We ran a collision-limit estimate on ωB97M-V//PBE0-D3(BJ) on the gas-phase reaction Zn(NHMe)2 → Zn(NHMe) + NHMe (remark: not checked against measurements) and found that its log10 of an upper bound on the high-pressure rate constant in s⁻¹ (200 °C) is -15.9, its log10 of an upper bound on the high-pressure rate constant in s⁻¹ (300 °C) is -9.8 and its log10 of an upper bound on the high-pressure rate constant in s⁻¹ (400 °C) is -5.4.

When the gas-phase reaction NBr3 → NBr2 + Br is calculated with a collision-limit estimate on PBE0-D3(BJ) (remark: not checked against measurements), the log10 of an upper bound on the high-pressure rate constant in s⁻¹ (200 °C) is 5.3, the log10 of an upper bound on the high-pressure rate constant in s⁻¹ (300 °C) is 7.3 and the log10 of an upper bound on the high-pressure rate constant in s⁻¹ (400 °C) is 8.7.

When the gas-phase reaction CoCl → Co + Cl is calculated with a collision-limit estimate on r2SCAN-D4//PBE0-D3(BJ) (remark: not checked against measurements), the log10 of an upper bound on the high-pressure rate constant in s⁻¹ (200 °C) is -26.8, the log10 of an upper bound on the high-pressure rate constant in s⁻¹ (300 °C) is -19.5 and the log10 of an upper bound on the high-pressure rate constant in s⁻¹ (400 °C) is -14.4.

We ran a collision-limit estimate on ωB97M-V//PBE0-D3(BJ) on the gas-phase reaction Ti(NMe2)3(OPh) → Ti(NMe2)3 + OPh (remark: not checked against measurements; unsure, as CCSD(T) disagrees) and found that its log10 of an upper bound on the high-pressure rate constant in s⁻¹ (200 °C) is -21.3, its log10 of an upper bound on the high-pressure rate constant in s⁻¹ (300 °C) is -14.2 and its log10 of an upper bound on the high-pressure rate constant in s⁻¹ (400 °C) is -9.1.

When the gas-phase reaction ZrF(NMe2)3 → Zr(NMe2)3 + F is calculated with a collision-limit estimate on PBE0-D3(BJ) (remark: not checked against measurements), the log10 of an upper bound on the high-pressure rate constant in s⁻¹ (200 °C) is -54.0, the log10 of an upper bound on the high-pressure rate constant in s⁻¹ (300 °C) is -41.6 and the log10 of an upper bound on the high-pressure rate constant in s⁻¹ (400 °C) is -32.9.

We ran a collision-limit estimate on CCSD(T)//PBE0-D3(BJ) on the gas-phase reaction [AlH3]2 → 2 AlH3 (remark: not checked against measurements) and found that its log10 of an upper bound on the high-pressure rate constant in s⁻¹ (200 °C) is 1.0, its log10 of an upper bound on the high-pressure rate constant in s⁻¹ (300 °C) is 3.7 and its log10 of an upper bound on the high-pressure rate constant in s⁻¹ (400 °C) is 5.6.

We ran a collision-limit estimate on PBE0-D3(BJ) on the gas-phase reaction SnH2(NH3) → SnH2 + NH3 (remark: not checked against measurements) and found that its log10 of an upper bound on the high-pressure rate constant in s⁻¹ (200 °C) is 7.0, its log10 of an upper bound on the high-pressure rate constant in s⁻¹ (300 °C) is 8.6 and its log10 of an upper bound on the high-pressure rate constant in s⁻¹ (400 °C) is 9.7.

When the gas-phase reaction SnCl3(OtBu) → SnCl2(OtBu) + Cl is calculated with a collision-limit estimate on r2SCAN-D4//PBE0-D3(BJ) (remark: not checked against measurements), the log10 of an upper bound on the high-pressure rate constant in s⁻¹ (200 °C) is -20.6, the log10 of an upper bound on the high-pressure rate constant in s⁻¹ (300 °C) is -14.0 and the log10 of an upper bound on the high-pressure rate constant in s⁻¹ (400 °C) is -9.4.

When the gas-phase reaction Zr(OMe)3(OtBu) → Zr(OMe)3 + OtBu is calculated with a collision-limit estimate on CCSD(T)//PBE0-D3(BJ) (remark: not checked against measurements), the log10 of an upper bound on the high-pressure rate constant in s⁻¹ (200 °C) is -33.8, the log10 of an upper bound on the high-pressure rate constant in s⁻¹ (300 °C) is -24.3 and the log10 of an upper bound on the high-pressure rate constant in s⁻¹ (400 °C) is -17.7.

We ran a collision-limit estimate on CCSD(T)//PBE0-D3(BJ) on the gas-phase reaction HfCpCl3 → HfCl3 + Cp (remark: not checked against measurements) and found that its log10 of an upper bound on the high-pressure rate constant in s⁻¹ (200 °C) is -27.5, its log10 of an upper bound on the high-pressure rate constant in s⁻¹ (300 °C) is -19.2 and its log10 of an upper bound on the high-pressure rate constant in s⁻¹ (400 °C) is -13.3.

When the gas-phase reaction AlMe2(iPr-amd) → AlMe2 + iPr-amd (iPr-amd: N,N'-diisopropylacetamidinato) is calculated with a collision-limit estimate on ωB97M(2)//PBE0-D3(BJ) (remark: not checked against measurements), the log10 of an upper bound on the high-pressure rate constant in s⁻¹ (200 °C) is -36.4, the log10 of an upper bound on the high-pressure rate constant in s⁻¹ (300 °C) is -26.5 and the log10 of an upper bound on the high-pressure rate constant in s⁻¹ (400 °C) is -19.6.

We ran a collision-limit estimate on PBE0-D3(BJ) on the gas-phase reaction CaF2 → CaF + F (remark: not checked against measurements) and found that its log10 of an upper bound on the high-pressure rate constant in s⁻¹ (200 °C) is -46.7, its log10 of an upper bound on the high-pressure rate constant in s⁻¹ (300 °C) is -35.8 and its log10 of an upper bound on the high-pressure rate constant in s⁻¹ (400 °C) is -28.1.

We ran a collision-limit estimate on ωB97M-V//PBE0-D3(BJ) on the gas-phase reaction SnMe3(nBu) → SnMe3 + nBu (remark: not checked against measurements) and found that its log10 of an upper bound on the high-pressure rate constant in s⁻¹ (200 °C) is -11.0, its log10 of an upper bound on the high-pressure rate constant in s⁻¹ (300 °C) is -5.6 and its log10 of an upper bound on the high-pressure rate constant in s⁻¹ (400 °C) is -1.8.

When the gas-phase reaction Hf(NH2)2(NMe2)2 → Hf(NH2)2(NMe2) + NMe2 is calculated with a collision-limit estimate on r2SCAN-D4//PBE0-D3(BJ) (remark: not checked against measurements), the log10 of an upper bound on the high-pressure rate constant in s⁻¹ (200 °C) is -20.2, the log10 of an upper bound on the high-pressure rate constant in s⁻¹ (300 °C) is -13.3 and the log10 of an upper bound on the high-pressure rate constant in s⁻¹ (400 °C) is -8.5.

We ran a collision-limit estimate on r2SCAN-D4//PBE0-D3(BJ) on the gas-phase reaction TeMe(SiMe3) → TeMe + SiMe3 (remark: not checked against measurements; spin-orbit coupling is treated only roughly) and found that its log10 of an upper bound on the high-pressure rate constant in s⁻¹ (200 °C) is -10.6, its log10 of an upper bound on the high-pressure rate constant in s⁻¹ (300 °C) is -5.6 and its log10 of an upper bound on the high-pressure rate constant in s⁻¹ (400 °C) is -2.0.

We ran a collision-limit estimate on PBE0-D3(BJ) on the gas-phase reaction Nb(NEtMe)5 → Nb(NEtMe)4 + NEtMe (remark: not checked against measurements) and found that its log10 of an upper bound on the high-pressure rate constant in s⁻¹ (200 °C) is 1.2, its log10 of an upper bound on the high-pressure rate constant in s⁻¹ (300 °C) is 4.8 and its log10 of an upper bound on the high-pressure rate constant in s⁻¹ (400 °C) is 7.3.

We ran a collision-limit estimate on r2SCAN-D4//PBE0-D3(BJ) on the gas-phase reaction Zr(NH2)(OMe)3 → Zr(NH2)(OMe)2 + OMe (remark: not checked against measurements) and found that its log10 of an upper bound on the high-pressure rate constant in s⁻¹ (200 °C) is -29.7, its log10 of an upper bound on the high-pressure rate constant in s⁻¹ (300 °C) is -21.1 and its log10 of an upper bound on the high-pressure rate constant in s⁻¹ (400 °C) is -15.1.

When the gas-phase reaction TaCl4(NMe2) → TaCl3(NMe2) + Cl is calculated with a collision-limit estimate on CCSD(T)//PBE0-D3(BJ) (remark: not checked against measurements), the log10 of an upper bound on the high-pressure rate constant in s⁻¹ (200 °C) is -22.9, the log10 of an upper bound on the high-pressure rate constant in s⁻¹ (300 °C) is -16.0 and the log10 of an upper bound on the high-pressure rate constant in s⁻¹ (400 °C) is -11.2.

We ran a collision-limit estimate on ωB97M-V//PBE0-D3(BJ) on the gas-phase reaction [GaMe2(OEt)]2 → 2 GaMe2(OEt) (remark: not checked against measurements) and found that its log10 of an upper bound on the high-pressure rate constant in s⁻¹ (200 °C) is -0.5, its log10 of an upper bound on the high-pressure rate constant in s⁻¹ (300 °C) is 3.1 and its log10 of an upper bound on the high-pressure rate constant in s⁻¹ (400 °C) is 5.6.

When the gas-phase reaction Pd(iPr-fmd)2 → Pd(iPr-fmd) + iPr-fmd (iPr-fmd: N,N'-diisopropylformamidinato) is calculated with a collision-limit estimate on r2SCAN-D4//PBE0-D3(BJ) (remark: not checked against measurements), the log10 of an upper bound on the high-pressure rate constant in s⁻¹ (200 °C) is -14.4, the log10 of an upper bound on the high-pressure rate constant in s⁻¹ (300 °C) is -8.0 and the log10 of an upper bound on the high-pressure rate constant in s⁻¹ (400 °C) is -3.6.

When the gas-phase reaction TiI4 → TiI3 + I is calculated with a collision-limit estimate on ωB97M(2)//PBE0-D3(BJ) (remark: not checked against measurements), the log10 of an upper bound on the high-pressure rate constant in s⁻¹ (200 °C) is -11.4, the log10 of an upper bound on the high-pressure rate constant in s⁻¹ (300 °C) is -6.3 and the log10 of an upper bound on the high-pressure rate constant in s⁻¹ (400 °C) is -2.7.

We ran a collision-limit estimate on ωB97M-V//PBE0-D3(BJ) on the gas-phase reaction As(SH)3 → As(SH)2 + SH (remark: not checked against measurements) and found that its log10 of an upper bound on the high-pressure rate constant in s⁻¹ (200 °C) is -8.1, its log10 of an upper bound on the high-pressure rate constant in s⁻¹ (300 °C) is -3.6 and its log10 of an upper bound on the high-pressure rate constant in s⁻¹ (400 °C) is -0.4.

We ran a collision-limit estimate on ωB97M(2)//PBE0-D3(BJ) on the gas-phase reaction [Zn(CF3)2]2 → 2 Zn(CF3)2 (remark: not checked against measurements; the dimer is a loose pair) and found that its log10 of an upper bound on the high-pressure rate constant in s⁻¹ (200 °C) is 12.2.

We ran a collision-limit estimate on PBE0-D3(BJ) on the gas-phase reaction Rh(allyl)(CO)3 → Rh(CO)3 + allyl (remark: not checked against measurements) and found that its log10 of an upper bound on the high-pressure rate constant in s⁻¹ (200 °C) is -4.0, its log10 of an upper bound on the high-pressure rate constant in s⁻¹ (300 °C) is 0.3 and its log10 of an upper bound on the high-pressure rate constant in s⁻¹ (400 °C) is 3.2.